Simulation summary

According to DD-PBE0 on HSE06 geometries, Tc on Ga's site in beta-Ga2O3 (C2/m) (charge +3, spin 1/2, on the Ga site with 4 O at a mean 1.84 Å, about Cs symmetry) has a net spin on all the Ga atoms of 0.03 electrons, a net spin on all the O atoms of 0.28 electrons and a net spin on all the Tc atoms of 0.70 electrons.
At the PBEsol on HSE06 geometries level, the Si_Ga–V_Ga center in cubic gallium phosphide (defect charge -1, electron spin 1/2, point symmetry ~C1) shows a net spin on all the Ga atoms of 0.12 electrons, a net spin on all the P atoms of 0.88 electrons and a net spin on all the Si atoms of 0.00 electrons.
According to HSE06, Ga on Si's site next to interstitial Ni in diamond cubic Si (Fd-3m) (charge 0, spin 1/2, about Cs symmetry) has a net spin on all the Ga atoms of 0.10 electrons, a net spin on all the Ni atoms of 0.47 electrons and a net spin on all the Si atoms of 0.43 electrons.
At the r2SCAN on HSE06 geometries level, the Sc_Ga–N_i center in wurtzite gallium nitride (P63mc) (defect charge 0, electron spin 1/2, point symmetry ~C1) shows a net spin on all the Ga atoms of 0.07 electrons, a net spin on all the N atoms of 0.94 electrons and a net spin on all the Sc atoms of -0.01 electrons.
According to DD-PBE0 on HSE06 geometries, Ga on Hf's site next to Ta on Hf's site in HfZrO4 (Pc) (polar orthorhombic phase, Hf and Zr in alternate (001) planes, charge +1, spin 1/2, about C1 symmetry) (remark: a lower, rearranged state exists) has a net spin on all the Ga atoms of -0.01 electrons, a net spin on all the Hf atoms of -0.01 electrons, a net spin on all the O atoms of 1.03 electrons, a net spin on all the Ta atoms of 0.00 electrons and a net spin on all the Zr atoms of -0.01 electrons.
At the r2SCAN on HSE06 geometries level, Ga on Zr's site next to a vacancy of O in monoclinic ZrO2 (P21/c) (charge -2, spin 1/2, on the O site with 3 Zr at a mean 2.09 Å, about C1 symmetry) shows a net spin on all the Ga atoms of 0.06 electrons, a net spin on all the O atoms of 0.29 electrons and a net spin on all the Zr atoms of 0.65 electrons.